1. amorphous HfO2 on amorphous SiO2, Hf atom (bonded to 7 O at 2.04 to 2.33 Å; 3.3 Å from the defect's centre; 0.2 Å into the amorphous HfO2 from the interface) at interstitial O (charge 0; 2.2 Å into the amorphous SiO2 from the interface) in a stack: r2SCAN ΔSCF on HSE06 geometries (remark: atoms' shifts narrowly missed their lab check; one small model of the interface; the frozen core made Hf's shifts 21% too large in test molecules) ΔE_B(Hf 4f) relative to the same atom in the defect-free system 0.13 eV
2. cubic Y2O3 (Ia-3), Ca on Y's site next to N on O's site, charge +2, spin 1, on the Y site with 6 O at a mean 2.28 Å, about C1 symmetry, nucleus: O with 1 N at 1.26 Å, 1 Ca at 2.39 Å and 2 Y at 2.62 to 2.63 Å, 1.26 Å from the atom with the most spin: hybrid DFT (HSE06) smallest-magnitude principal value of the ¹⁷O hyperfine tensor 24.7 MHz, ¹⁷O HFC principal value A_ii (second largest in magnitude) -47.0 MHz, ¹⁷O HFC principal value A_ii (greatest in magnitude) -50.4 MHz, core spin-polarisation contribution to A_iso(¹⁷O) 39.5 MHz
3. CH2CHCHC* → CHCHCHC* + H* on Co(0001): optB88-vdW//rev-vdW-DF2 (remark: the same calculation in rev-vdW-DF2 missed its lab check) transition-state energy relative to the adsorbed reactant 0.54 eV
4. fluorinated monoclinic ZrO2(-111), with 18.0 F per nm², reaction Zr(CH3)* + F* + CH4(g) → Zr(CH3)2* + HF(g) at a top Zr atom (originally bonded to 6 F; already out on the surface, 6.4 Å from its lattice site), in a rebuilt form of the surface, 1.33 nm² cell: rev-vdW-DF2//r2SCAN+rVV10 (remark: not checked against measurements; includes a rearrangement of the surface; the surface has many rebuilt forms, and lower ones may exist; the surface is metastable, as it has a lower form) ligand uptake energy (negative = exothermic) 2.45 eV
5. a-GaZnO (Ga:Zn = 1:1), Zn atom (bonded to 4 O at 1.94 to 2.10 Å), quenched structure 7, no defects: LAK on r2SCAN geometries (remark: such values missed their lab check; a learned potential made the glass) ⁶⁷Zn quadrupole coupling constant (C_Q) 11.7 MHz
6. bare zinc-blende ZnS(110), recoil ejection of S from the surface, S sitting 2.05 Å below the top atom, 4-fold coordinated to substrate Zn, one run after a 10.14 eV kick straight out along the normal, lateral cell area 1.22 nm², 0 K: r2SCAN molecular dynamics elevation of S relative to its starting height at an elapsed time of 7.01 fs 0.54 Å, elevation of S relative to its starting height at an elapsed time of 14.68 fs 1.07 Å, elevation of S relative to its starting height at an elapsed time of 23.01 fs 1.57 Å, elevation of S relative to its starting height at an elapsed time of 32.09 fs 2.04 Å, elevation of S relative to its starting height at an elapsed time of 43.26 fs 2.53 Å, elevation of S relative to its starting height at an elapsed time of 56.77 fs 3.04 Å
7. decomposition of chemisorbed or physisorbed Ru(C2H5)Cl3 to surface-bound Ru(C2H4)Cl3 and H on Al/Ru-terminated RuAl(110): optB88-vdW//rev-vdW-DF2 (remark: the same calculation in rev-vdW-DF2 missed its lab check) transition-state energy relative to the adsorbed reactant 0.77 eV
8. amorphous In-Ga-Zn-O (In:Ga:Zn = 3:2:1), H atom (of a hydroxyl; nearest O at 0.985 and 1.85 Å; its O has Zn at 2.03 Å (which has 3 O), In at 2.23 Å (6 O)) at interstitial H (charge +1; as a hydroxyl; nearest metals Zn at 2.4 Å, In at 2.6 Å, Zn at 2.8 Å, Ga at 3.2 Å and Ga at 3.4 Å): LAK on r2SCAN geometries (remark: such values missed their lab check, which had only other elements; a learned potential made the glass) ²H quadrupole coupling C_Q (eQV_zz/h) 0.239 MHz, η (EFG) 0.08
9. CH3CHI* on Ru(0001) bearing 1.9 pre-adsorbed 1,3-cyclohexadiene (chd) molecules per nm², 1.59 nm² cell, chd: 1,3-cyclohexadiene: rev-vdW-DF2 (remark: this method missed its lab check on clean surfaces; an adsorbed state may be short-lived) ΔE_f (vs. CH4(g), HI(g), H2(g)) 2.05 eV
10. the reaction CCHCHCHCO* → CHCHCHC* + CO* on Pt(111): harmonic transition-state theory on rev-vdW-DF2 (remark: this method missed its lab check on barriers) log10(k_f/s⁻¹) at 200 °C 8.4, log10(k_f/s⁻¹) at 300 °C 9.4, log10(k_f/s⁻¹) at 400 °C 10.1, log10 of the reverse reaction rate per site in s⁻¹ at unit coverages and 300 °C 4.0
11. WS2, recoiling S atom, 2H polytype, bonded to 3 W, 150-atom cell at 0 K, at r2SCAN+rVV10's lattice, kicked about 3° off [10-10], 65° from pointing at a bonded neighbour, on a line that passes 1.4 Å from the W atom 3.7 Å ahead: r2SCAN molecular dynamics maximum PKA displacement at a recoil energy of 6.91 eV 1.36 Å, maximum PKA displacement at a recoil energy of 9.95 eV 1.96 Å, maximum PKA displacement at a recoil energy of 11.9 eV 2.48 Å, maximum PKA displacement at a recoil energy of 14.3 eV 3.04 Å, maximum PKA displacement at a recoil energy of 17.2 eV 4.21 Å, maximum PKA displacement at a recoil energy of 20.6 eV 4.62 Å
12. monoclinic zirconium(IV) oxide, complex formed by Al on the Zr site and Ga on the Zr site, lowest-energy configuration for each charge state: DD-r2SCAN (remark: not checked against measurements) V_rel (q = 0) -3.9 Å3, formation energy sensitivity to equibiaxial tensile strain in the (001) plane for the defect with charge 0, ∂E_form/∂ε 256 meV/%, strain derivative of the defect formation energy under uniaxial tension along [100], charge state 0 62 meV/%
13. wurtzite BeO (P63mc), interstitial Cr: DFT (r2SCAN) closest chromium–oxygen distance, charge state +4 1.82 Å, closest chromium–oxygen distance, charge state +3 1.88 Å, closest chromium–oxygen distance, charge state +2 1.90 Å, closest chromium–oxygen distance, charge state +1 1.97 Å, closest chromium–oxygen distance, charge state -2 1.87 Å, closest chromium–beryllium distance, charge state -3 1.79 Å
14. a-InZnO (In:Zn = 1:2), O atom (bonded to 2 In and 2 Zn; 3.94 Å from the defect) at interstitial H (charge -1; as a hydroxyl; nearest metals Zn at 2.4 Å, Zn at 2.5 Å, In at 2.9 Å, Zn at 3.0 Å and In at 3.1 Å): HSE06 on r2SCAN geometries (remark: such values missed their lab check; a learned potential made the glass; it may ionize in a larger cell; metals trap two of the electrons, and in HSE06 such forms are almost never as stable as charge +1; includes a lasting rearrangement of the glass) C_Q(¹⁷O) 2.69 MHz
15. amorphous Ga2O3, O atom (bonded to 3 Ga at 1.86 to 1.93 Å) (the 3rd highest in coupling of 3 such), quenched structure 5, no defects: r2SCAN with semicore states (remark: such values missed their lab check; a learned potential made the glass) C_Q(¹⁷O) 4.69 MHz
16. quartz (silicon(IV) oxide) (P3_221), complex formed by N on the O site and an interstitial Li atom, net magnetization 1 μB (q = -1), 0 μB (q = -2), metastable geometry for q = -1: DFT (r2SCAN) (remark: one charge is never the lowest (negative U); the pair isn't bound at some charges; such energies were too low in their lab check) E_opt (vertical), electron photoionization to the conduction band from charge -2 2.74 eV, vertical emission energy for recombination of a valence band hole with the defect in charge state -2 3.86 eV